First-principles data

[GLLB-SC] MgGeO2 (P4mm), at 3 GPa: average electron effective mass = 0.52 m₀
[DFT (PBEsol)] Co1 Mn1 P1 (Pnma, No. 62): calculated E_g = 0.0 eV